With r²SCAN, we obtain for Li1 O2 Sm1 (P21/c) an electron DOS effective mass of 2.4 m₀, an effective density of states at the conduction band edge at 300 K of 9.6e+19 cm^-3, an energy separation between the two lowest conduction bands of 0.26 eV, a mh* of 1.6 m₀, a mdh* of 2.2 m₀ and an effective density of states for holes at T = 300 K of 8.5e+19 cm^-3.
With r²SCAN, we obtain for F8 K3 Re1 (P63mc) an electron DOS effective mass of 38 m₀, an effective density of states at the conduction band edge at 300 K of 5.8e+21 cm^-3, a spacing of the two lowest conduction bands in the spin channel of the CBM of 0.00 eV, a mdh* of 35 m₀, an effective density of states for holes at T = 300 K of 5.1e+21 cm^-3 and a separation of the two highest valence bands in the VBM spin channel of 0.00 eV.
Calculations on B2 F8 Na1 Tl1 (P-3) with r²SCAN yield an electron DOS effective mass of 0.95 m₀, an effective density of states at the conduction band edge at 300 K of 2.3e+19 cm^-3, an energy separation between the two lowest conduction bands of 1.21 eV, a mh* of 7.4 m₀, a mdh* of 14 m₀ and an effective density of states for holes at T = 300 K of 1.2e+21 cm^-3.
With r2SCAN+U, we obtain for F9 Li2 Rb3 V1 (C2/m) an electron DOS effective mass of 18 m₀, an effective density of states at the conduction band edge at 300 K of 1.9e+21 cm^-3, a spacing of the two lowest conduction bands in the spin channel of the CBM of 0.00 eV, an energy of the opposite-spin conduction band minimum above the CBM of 0.72 eV, a mdh* of 14 m₀ and an effective density of states for holes at T = 300 K of 1.3e+21 cm^-3.
With r²SCAN, we obtain for Ba2 Ga1 In1 O5 (Cmc21) an electron DOS effective mass of 0.37 m₀, an effective density of states at the conduction band edge at 300 K of 5.6e+18 cm^-3, an energy separation between the two lowest conduction bands of 1.02 eV, a mh* of 5.3 m₀, a mdh* of 13 m₀ and an effective density of states for holes at T = 300 K of 1.1e+21 cm^-3.
With r2SCAN+U, we obtain for Mn2 O5 Sr2 (Pbam) an electron DOS effective mass of 3.3 m₀, an effective density of states at the conduction band edge at 300 K of 1.5e+20 cm^-3, a spacing of the two lowest conduction bands in the spin channel of the CBM of 0.00 eV, a mh* of 2.8 m₀, a mdh* of 4.2 m₀ and an effective density of states for holes at T = 300 K of 2.1e+20 cm^-3.
Calculations on Er1 La2 Rb3 Se6 (C2/m) with r2SCAN+rVV10 yield an electron DOS effective mass of 1.4 m₀, an effective density of states at the conduction band edge at 300 K of 4.2e+19 cm^-3, an energy separation between the two lowest conduction bands of 0.24 eV, a mh* of 1.0 m₀, a mdh* of 1.8 m₀ and an effective density of states for holes at T = 300 K of 6.1e+19 cm^-3.
Calculations on Bi1 Cl8 Mn2 Na1 (P2/m) with r2SCAN+U+rVV10 yield an electron DOS effective mass of 2.5 m₀, an effective density of states at the conduction band edge at 300 K of 1e+20 cm^-3, a spacing of the two lowest conduction bands in the spin channel of the CBM of 0.27 eV, a mh* of 4.0 m₀, a mdh* of 6.1 m₀ and an effective density of states for holes at T = 300 K of 3.8e+20 cm^-3.
Calculations on C18H20CuN2O4 (P-1) with r2SCAN+rVV10 yield an electron DOS effective mass of 9.7 m₀, an effective density of states at the conduction band edge at 300 K of 7.6e+20 cm^-3, a spacing of the two lowest conduction bands in the spin channel of the CBM of 0.94 eV, an energy of the opposite-spin conduction band minimum above the CBM of 0.93 eV, a mh* of 3.0 m₀ and a mdh* of 3.5 m₀.
With r²SCAN, we obtain for LiZrCoSn (F-43m) an electron DOS effective mass of 6.7 m₀, an effective density of states at the conduction band edge at 300 K of 4.4e+20 cm^-3, an energy separation between the two lowest conduction bands of 0.88 eV, a mh* of 1.3 m₀, a mdh* of 5.1 m₀ and an effective density of states for holes at T = 300 K of 2.9e+20 cm^-3.
Calculations on Ag2MgGeTe4 (I-42m) with r2SCAN+rVV10 yield an electron DOS effective mass of 0.11 m₀, an effective density of states at the conduction band edge at 300 K of 9.1e+17 cm^-3, an energy separation between the two lowest conduction bands of 1.45 eV, a mh* of 0.52 m₀, a mdh* of 1.1 m₀ and an effective density of states for holes at T = 300 K of 2.8e+19 cm^-3.
With r²SCAN, we obtain for Bi2 Cs1 K3 O5 (Cm) an electron DOS effective mass of 3.5 m₀, an effective density of states at the conduction band edge at 300 K of 1.6e+20 cm^-3, an energy separation between the two lowest conduction bands of 0.25 eV, a mh* of 3.7 m₀, a mdh* of 3.9 m₀ and an effective density of states for holes at T = 300 K of 1.9e+20 cm^-3.